DFT results

PdAs2F8 in C2/m; r²SCAN+rVV10; electron effective mass 1.70 mₑ
KRa2Cr2F11 in I4/mmm; r²SCAN+U; electron effective mass 5.70 mₑ
Li3V2H2P4O16 in P1; r²SCAN+U; electron effective mass 8.10 mₑ
C9H8ClCoN3O3 in Cc; r²SCAN+rVV10; electron effective mass 10.00 mₑ
AgGdBaSe3 in Cmcm; r²SCAN+rVV10; electron effective mass 0.79 mₑ
Sc2Ba3H2O5 in I4/mmm; DFT-r2SCAN; electron effective mass 3.00 mₑ
C17H14NOP in P-1; r²SCAN+rVV10; electron effective mass 5.30 mₑ
LiPO2F2 in C2/c; DFT-r2SCAN; electron effective mass 0.67 mₑ
rhodonite (MnSiO3); r²SCAN+U; electron effective mass 0.45 mₑ
ThPm3K3Se8 in R-3m; r²SCAN+rVV10; electron effective mass 0.70 mₑ
W2InNaO8 in P2/c; DFT-r2SCAN; electron effective mass 5.90 mₑ
NpPb3Li2S6 in C2/m; DFT-r2SCAN; electron effective mass 7.80 mₑ
Tm2BaO4 in Pnma; DFT-r2SCAN; electron effective mass 0.62 mₑ
FrSnS3 in P-1; r²SCAN+rVV10; electron effective mass 0.92 mₑ
RbLu2CuSe3S in Cmcm; DFT-r2SCAN; electron effective mass 0.55 mₑ
Rb3NdB2O6 in P-3m1; DFT-r2SCAN; electron effective mass 0.55 mₑ